DD-PBE0 on r2SCAN+rVV10 geometries gives rutile TiO2 with 1 Hf for Ti in 16 formula units (stress-free, space group Fmmm) (remark: not checked against measurements) a calculated band gap of 3.1 eV. r2SCAN-D4//PBE0-D3(BJ) predicts that the gas-phase reaction Cr(acac)3 + HF → CrF(acac)2 + Hacac (acac: acetylacetonato) (remark: not checked against measurements) has a reaction enthalpy at 298 K of 80.3 kJ/mol. transition-state theory with Eckart tunneling on ωB97M-V//ωB97X-D3(BJ) predicts that the gas-phase reaction HF + cyclo[OSiH2OSiH2OSiH2OSiH2] → HOSiH2OSiH2OSiH2OSiH2F (second reactant: a molecular model of a siloxane ring of four Si; surface modeled: silica) (remark: not checked against measurements) has a log10 of the reaction probability per collision (100 °C, high-pressure limit) of -13.4, a log10 of the reaction probability per collision (200 °C, high-pressure limit) of -11.4, a log10 of the reaction probability per collision (300 °C, high-pressure limit) of -10.1 and a log10 of the reaction probability per collision (400 °C, high-pressure limit) of -9.1. optB88-vdW//rev-vdW-DF2 gives the reaction of adsorbed Cp with adsorbed atomic O to form adsorbed cyclo[CCHCHCHCH] and adsorbed OH on Mo(111) (remark: the same calculation in rev-vdW-DF2 missed its lab check; the barrier may be far too high, as the path may not begin at the reactant's lowest pose) an activation barrier from the separately adsorbed reactants of 1.34 eV. r2SCAN ΔSCF on r2SCAN+rVV10 geometries predicts that a C atom (in C6H6N; bonded to N and 2 C) of the adsorbed product of the step OH* + aniline → NHPh* + H2O on α-cristobalite SiO2(101) with 4.9 Q³ silanols/nm² (adsorption density 0.61 nm⁻²) (remark: its lab check passed, but had no case like this; the product may have lower forms) has a core-level C 1s binding energy (from the vacuum level of the adsorbate-free surface, calibrated to one measured line) of 291.42 eV. ωB97M-V//PBE0-D3(BJ) gives the gas-phase reaction AlCl2(NHEt) → AlCl2(NH2) + C2H4 (remark: not checked against measurements) a reaction enthalpy at 298 K of 63.3 kJ/mol, a Gibbs energy of reaction at 298 K and 1 bar of 19 kJ/mol, a Gibbs energy of reaction at 500 K and 1 bar of -14 kJ/mol and a Gibbs energy of reaction at 700 K and 1 bar of -47 kJ/mol. DFT-PBEsol predicts that S diffusion along the coincidence interface of Cu(111) with β-Si3N4(0001) (9:1 coincidence cell, rotation angle 0°, Si3N4 strained by -0.3% and -0.3%) (remark: the same calculation in r2SCAN missed its lab check; an idealized interface; may depend on the cell's width) has an activation energy including any defect formation (along [-101]) of 1.29 eV, an activation energy including any defect formation (along [1-21]) of 1.29 eV, an activation energy in the easiest direction minus the bulk's of -0.33 eV and an activation energy in the easiest direction minus the bulk's, plus the segregation energy of -0.88 eV. rev-vdW-DF2//r2SCAN+rVV10 gives the reaction Cl* + H* → HCl(g) (recombinative desorption) at the two atoms of one dimer (Ge-Cl and Ge-H) on otherwise H-terminated Ge(001)-2×1 with −3.0% in-plane strain (2.41 nm² surface cell) (remark: not checked against measurements) a reaction energy (to the separated products) of 1.67 eV, a reaction energy (to the adsorbed products, before desorption) of 1.42 eV and a desorption energy of the gaseous product of 0.25 eV.